* polar orthorhombic (Pca21) Hf0.5Zr0.5O2 with Mg on 3.12% of the cation sites and compensating vacancies on 1.56% of the O sites, stress-free, one quasi-random Zr16Hf15MgO63 cell, uniform polarization reversal with the polar and spacer layers swapping roles: r2SCAN (remark: not checked against measurements) E_reversed − E_initial (dopants fixed in place) 17.4 meV per formula unit, spontaneous polarization P_s (half the switched charge along c) 48.4 μC/cm²
* polar orthorhombic (Pca21) ZrO2 with B on 6.25% of the cation sites and compensating vacancies on 1.56% of the O sites, stress-free, one quasi-random Zr30B2O63 cell, uniform polarization reversal through the tetragonal structure: r2SCAN+rVV10 (remark: not checked against measurements; the tetragonal structure is distorted) E_reversed − E_initial (dopants fixed in place) 8.0 meV per formula unit, spontaneous polarization P_s (half the switched charge along c) 45.6 μC/cm²
* Ge-doped polar orthorhombic Hf0.5Zr0.5O2 (Pca2₁) with Ge on 9.38% of cation sites, zero stress, single Zr15Hf14Ge3O64 SQS cell, homogeneous polarization switching with polar and spacer layers interchanged: r2SCAN (remark: not checked against measurements) E_reversed − E_initial (dopants fixed in place) -1.0 meV per formula unit, spontaneous polarization P_s (half the switched charge along c) 35.7 μC/cm²
* polar orthorhombic (Pca21) ZrO2 with Sc on 6.25% of the cation sites and compensating vacancies on 1.56% of the O sites, (001) film at +3% biaxial strain, one quasi-random Zr30Sc2O63 cell, uniform polarization reversal with the polar and spacer layers swapping roles: LDA (remark: not checked against measurements) E_reversed − E_initial (dopants fixed in place) 6.1 meV per formula unit, spontaneous polarization P_s (half the switched charge along c) 42.5 μC/cm²
* polar orthorhombic (Pca21) HfO2 with Sc on 6.25% of the cation sites, compensating vacancies on 1.56% of the O sites and uncompensated vacancies on 1.56% of the O sites, stress-free, one quasi-random Hf30Sc2O62 cell, uniform polarization reversal through the tetragonal structure: r2SCAN (remark: not checked against measurements) E_reversed − E_initial (dopants fixed in place) 14.7 meV per formula unit, spontaneous polarization P_s (half the switched charge along c) 48.7 μC/cm²
* Ce-doped polar orthorhombic HfO2 (Pca2₁) with Ce on 3.12% of cation sites, zero stress, single Hf31CeO64 SQS cell, homogeneous polarization switching with polar and spacer layers interchanged: r2SCAN (remark: not checked against measurements) E_reversed − E_initial (dopants fixed in place) 0.0 meV per formula unit, spontaneous polarization P_s (half the switched charge along c) 50.9 μC/cm²
* polar orthorhombic HfO2 (space group 29) with cation-site Sr at 3.12% and compensating O vacancies on 1.56% of the O sublattice, (111)-oriented film at +1% epitaxial strain, biaxial, one Hf31SrO63 special quasirandom structure, uniform switching in which polar layers become spacers and vice versa: LDA (remark: not checked against measurements) E_reversed − E_initial (dopants fixed in place) 18.1 meV per formula unit, spontaneous polarization P_s (half the switched charge along c) 50.8 μC/cm²
* Si-doped polar orthorhombic Hf0.5Zr0.5O2 (Pca2₁) with Si on 6.25% of cation sites, (111)-oriented film at 0% epitaxial strain, biaxial, one Hf15Zr15Si2O64 special quasirandom structure, uniform switching in which polar layers become spacers and vice versa: LDA (remark: not checked against measurements) E_reversed − E_initial (dopants fixed in place) -2.1 meV per formula unit, spontaneous polarization P_s (half the switched charge along c) 45.3 μC/cm²